Calculated properties

We ran r2SCAN on the neutral Ni vacancy in Ni3 Ta1 (space group Pm-3n, #223) (32-atom cell) and found that its mean outward shift of the defect site's first shell of neighbours is -0.018 Å and its largest shift of a host atom is 0.124 Å.

When the neutral K vacancy (20-fold site) in glaserite-type K3YbV2O8 (28-atom cell) is calculated with PBEsol (remark: doubtful), the mean outward shift of the defect site's first shell of neighbours is 0.004 Å and the largest shift of a host atom is 0.094 Å.

When a neutral Si-on-Mn antisite in MnAlSi (space group Pnma) (24-atom cell) is calculated with r2SCAN, the mean outward shift of the defect site's first shell of neighbours is 0.046 Å and the largest shift of a host atom is 0.153 Å.

We ran r2SCAN on a neutral Cd vacancy (next to 4 Se) in Cd3SSe2 (space group P63mc) (48-atom cell) and found that its mean outward shift of the defect site's first shell of neighbours is -0.184 Å and its largest shift of a host atom is 0.280 Å.

When the neutral In vacancy (next to 1 As and 3 N) in ordered In1.5Ga1.5N2As (space group Cm, #8) (36-atom cell) is calculated with r2SCAN, the mean outward shift of the defect site's first shell of neighbours is -0.029 Å and the largest shift of a host atom is 2.651 Å.

We ran r2SCAN on the neutral Al vacancy (site 1 of 2) in Al3 N4 Ti1 (space group I4/mmm, #139) (40-atom cell) and found that its mean outward shift of the defect site's first shell of neighbours is 0.131 Å and its largest shift of a host atom is 0.132 Å.

We ran r2SCAN on a neutral P-on-Al antisite in NiAs-type AlP (space group P63/mmc) (72-atom cell) and found that its mean outward shift of the defect site's first shell of neighbours is -0.045 Å and its largest shift of a host atom is 0.055 Å.

When the neutral Ta vacancy in Nb6 Ta1 (space group I4/mmm, #139) (35-atom cell) is calculated with r2SCAN, the mean outward shift of the defect site's first shell of neighbours is -0.131 Å and the largest shift of a host atom is 0.134 Å.

When neutral antisite Zn on the Te sublattice (site 3 of 3) in ordered Mg0.25Zn0.75Se0.25Te0.75 (space group R3m, #160) (32-atom cell) is calculated with r2SCAN, the mean outward shift of the defect site's first shell of neighbours is -0.040 Å and the largest shift of a host atom is 0.098 Å.

When the neutral Cu vacancy in Au2 Cu2 Sn1 (space group P4/mbm, #127) (30-atom cell) is calculated with r2SCAN, the mean outward shift of the defect site's first shell of neighbours is -0.130 Å and the largest shift of a host atom is 0.209 Å.

When the neutral K vacancy in Ca1 H4 K1 Rb1 (space group I4mm, #107) (35-atom cell) is calculated with r2SCAN, the mean outward shift of the defect site's first shell of neighbours is 0.248 Å and the largest shift of a host atom is 0.363 Å.

When the neutral Si vacancy (site 4 of 6) in Mo1 Pt4 Si6 V1 (space group Pm, #6) (24-atom cell) is calculated with r2SCAN, the mean outward shift of the defect site's first shell of neighbours is -0.012 Å and the largest shift of a host atom is 0.174 Å.

We ran r2SCAN on the neutral Nb vacancy in Mn3 Nb6 O11 (space group P-3m1, #164) (40-atom cell) (remark: not the ground state) and found that its mean outward shift of the defect site's first shell of neighbours is 0.065 Å and its largest shift of a host atom is 0.325 Å.

We ran r2SCAN on the neutral Si vacancy (site 2 of 3) in ordered Sn0.375Ge0.25Si0.375 (space group P3m1, #156) (32-atom cell) and found that its mean outward shift of the defect site's first shell of neighbours is -0.229 Å and its largest shift of a host atom is 0.309 Å.

When neutral antisite Cu on the Se sublattice in Cr1 Cu4 Se4 (space group I-42m, #121) (36-atom cell) is calculated with r2SCAN, the mean outward shift of the defect site's first shell of neighbours is 0.028 Å and the largest shift of a host atom is 0.238 Å.

When the neutral Rb vacancy in As2 Cu3 K2 Rb1 (space group R-3m, #166) (32-atom cell) is calculated with r2SCAN, the mean outward shift of the defect site's first shell of neighbours is -0.006 Å and the largest shift of a host atom is 0.247 Å.

We ran r2SCAN on the neutral Ti vacancy (site 2 of 3) in H2 O13 Ti6 (space group C2/m, #12) (42-atom cell) and found that its mean outward shift of the defect site's first shell of neighbours is 0.298 Å and its largest shift of a host atom is 0.610 Å.

We ran r2SCAN on neutral antisite Cu on the Sr sublattice (site 2 of 2) in Cl1 Cu1 I1 O2 Sr2 (space group I4mm, #107) (35-atom cell) and found that its mean outward shift of the defect site's first shell of neighbours is -0.083 Å and its largest shift of a host atom is 0.594 Å.

We ran r2SCAN on the neutral Ge vacancy in ordered TiVGe0.5Si0.5 (space group P4mm, #99) (24-atom cell) and found that its mean outward shift of the defect site's first shell of neighbours is -0.024 Å and its largest shift of a host atom is 0.034 Å.

We ran PBEsol on the neutral Cl vacancy (site 5 of 7) in Bi2 Cl7 Tl1 (space group P-1, #2) (40-atom cell) and found that its mean outward shift of the defect site's first shell of neighbours is 0.517 Å and its largest shift of a host atom is 1.136 Å.

We ran r2SCAN on the neutral Al vacancy (next to 1 P and 3 Sb) in ordered Ga0.5Al0.5P0.5Sb0.5 (space group P3m1, #156) (48-atom cell) and found that its mean outward shift of the defect site's first shell of neighbours is -0.281 Å and its largest shift of a host atom is 0.330 Å.

When the neutral Ca vacancy in Ca1 La1 Se2 (space group I4_1/amd, #141) (32-atom cell) is calculated with r2SCAN, the mean outward shift of the defect site's first shell of neighbours is 0.063 Å and the largest shift of a host atom is 0.068 Å.

When neutral antisite Co on the Zr sublattice in Co5 Zr1 (space group F-43m, #216) (24-atom cell) is calculated with r2SCAN, the mean outward shift of the defect site's first shell of neighbours is -0.086 Å and the largest shift of a host atom is 0.149 Å.

When the neutral Se vacancy (site 4 of 4) in ordered Hf0.8Zr0.2S1.2Se0.8 (space group P3m1, #156) (45-atom cell) is calculated with r2SCAN+D3(BJ), the mean outward shift of the defect site's first shell of neighbours is 0.333 Å and the largest shift of a host atom is 0.355 Å.